1/3[-12-10](10-10) slip in hexagonal AlN [P63mc] (interlayer gap 1.82 Å at the cut, pre-stretched by 3% along the slip-plane normal, stress held constant and its work counted) was studied in r2SCAN, where its slip vector magnitude equals 3.107 Å.
Within r2SCAN, 1/2[1-10](111) slip in cubic NiSi2 [Fm-3m] (interplanar spacing at the slip plane 1.58 Å, 2% biaxial tensile strain in the slip plane) is found to have a slip vector magnitude of 3.885 Å.
Within r2SCAN, 1/2[1-10](111) slip in cubic CdS [F-43m] (glide set) is found to have a slip vector magnitude of 4.156 Å.
Within r2SCAN, slip by 1/2[1-10] on (111) in InAs [F-43m] (in the shuffle set, with 2×10²⁰ free holes per cm³) is found to have a slip vector magnitude of 4.320 Å.
Slip by 1/3[1-100] on (0001) in InN [P63mc] (in the glide set, with 10×10²⁰ free holes per cm³) was studied in r2SCAN, where its slip vector magnitude equals 2.048 Å.
Within r2SCAN, slip by 1/6[11-2] on (111) in AlSb [F-43m] (in the glide set, under 3% tensile strain along the plane's normal, counting the work against that constant stress) is found to have a slip vector magnitude of 2.522 Å.
Shear displacement by [10-1] across the (101) plane in tetragonal SnO2 [P42/mnm] (d = 1.03 Å between the atomic planes on either side of the cut) was studied in r2SCAN, where its slip vector magnitude equals 5.736 Å.
1/2[1-10](111) slip in cubic PtAl2 [Fm-3m] (d = 1.71 Å between the atomic planes on either side of the cut) was studied in r2SCAN, where its slip vector magnitude equals 4.176 Å.
1/2[1-10](111) slip in cubic Si [Fd-3m] (glide set) was studied in r2SCAN, where its slip vector magnitude equals 3.850 Å.